the study of a defect (r2SCAN, against HSE06's band edges) predicts that the N interstitial (N_i) in wurtzite OZn [P63mc, hexagonal] has a defect formation energy E_f (EF at midgap, most favorable chemical potentials) of 4.68 eV and a formation energy of the interstitial with the Fermi level at midgap, referenced to the pure element of 3.65 eV.